Simulation summary

crystal & system & functional & remark & result \\
\hline
V_O–N complex near the a-HfO2/1L-MoS2 interface & within non-crystalline HfO2, 1.1 Å from interface no. 1 & HSE06+D3(BJ) & one site in one model; this method missed its lab check & Fermi level at the +1/-1 charge-state crossover, relative to the monolayer MoS2 VBM 2.06 eV \\
near-interface hydrogen interstitial in a-SiO2/ML-MoS2 & host a-SiO2, depth from interface 2: 5.1 Å, bonded neighbors: 1 O at q = +1, 1 Si at q = -1 & HSE06+D3(BJ) & one site in one model; one charge is only metastable; its depth differs with its charge; this method missed its lab check & Fermi level at the +1/0 charge-state crossover, relative to the monolayer MoS2 VBM 2.45 eV; (+1/0) defect level below E_C of 1L MoS2 -0.33 eV; thermodynamic charge-state transition energy (+1/0) measured from the valence band top of amorphous SiO2 5.20 eV; CTL (+1/0) depth below the a-SiO2 CBM 2.28 eV \\